First-principles data

## PdK₂F₃Cl (Amm2, #38), In_Pd, 1 out of 4
GGA-PBEsol results
energy of substitution: -1.87 eV

## MnRbKF₅ (Pmmm, #47)
r²SCAN results
θD from elastic constants: 246.8 K

## Cu₅PdBaP₂ (P4/mmm, #123), P_Pd⁰, 36-atom supercell, referenced to the pure elements
AM05 results
remark: doubtful: it includes the strain energy of another functional's geometry
energy of formation: -0.37 eV

## RuMgAs (P6̄2m, #189), V_As⁰ (next to 3 Mg and 6 Ru), periodic cell with 54 atoms
GGA-PBEsol results
DOS near EF (about ±0.4 eV): 0.516 states/eV per atom

## GaAl₁₁Cu₆Ir₆ (Cm, #8), far configuration
HSE06 results
remark: doubtful: it includes the strain energy of another functional's geometry
pair interaction energy (negative = attractive): 0.011 eV

## Ga₂Te₃ (I4₁md, #109), Sb_Te (2-fold site), 1 out of 18
PBE0 results
calculated maximum gap around the Fermi energy: 1.539 eV
calculated E_LUMO − E_HOMO: 1.539 eV
M_tot per cell: 1 μB
highest spin magnetic moment among all atomic sites: 0.384 μB
expt.: undoped Ga2Te3 (defect zincblende, F-43m): band gap = 1.35 eV

## Pt₂YbB (P6₂22, #180), (112̄0) facet, film thickness 3.6 Å
HSE06 results
calculated band gap: 0.00 eV

## SnVZrSe₆ (Cm, #8), two-dimensional crystal, 1 layer thick
HSE06+D3(BJ) results
remark: doubtful
E_vac − EF: 6.24 eV

## Ta2NbMoSe8 (Imm2)
r²SCAN+rVV10 results
lattice parameter a: 3.422 Å
cell length b: 25.93 Å
c lattice constant: 5.931 Å

## Ti3Mo2Al (P4/mmm)
EAM (force field) results
remark: doubtful: it relaxed to a cell whose proportions differ from the given one's by over 8%
Voigt–Reuss–Hill shear modulus: 53.55 GPa
Young's modulus (Voigt–Reuss–Hill average): 141.2 GPa
C11: 196.2 GPa
C12: 104.4 GPa
C13: 110.1 GPa
C33: 140.2 GPa

## RbNaTeBr6 (P312), neutral Rb interstitial, 27-atom cell
LDA results
M_tot per cell: 0.986 μB
highest spin magnetic moment among all atomic sites: 0.100 μB

## AlYMg (P6₃/mmc, #194), (101̄0) facet, film thickness 4.4 Å
r²SCAN+SOC results
calculated band gap: 0.00 eV